{"formula": "NiThF6", "sg": "Fm-3m, no. 225", "xc": "r2SCAN+U shifted to the HSE06 gap", "direct-transition absorption onset at α = 10 × 10⁴ cm⁻¹ [eV]": 7.06, "absorption coefficient at 589 nm from direct transitions [per μm]": 0.00, "photovoltaic efficiency limit of a 0.5 μm film from direct optical transitions [%]": 0.0}
{"formula": "MnMo2O8", "sg": "P-1, no. 2", "xc": "r2SCAN+U+rVV10", "⟨q_Bader⟩(Mn) [e]": 2.06, "⟨q_Bader⟩(Mo) [e]": 2.81, "⟨q_Bader⟩(O) [e]": -0.96}